We ran r²SCAN on Al5 La2 Pt3 (space group Cmc2$_{1}$) and found that its DOS at the Fermi level is 0.53 per eV per atom. When In5 Ni1 Sc3 (space group P$\bar{6}$2m) is calculated with r²SCAN, the DOS at the Fermi level is 0.36 per eV per atom.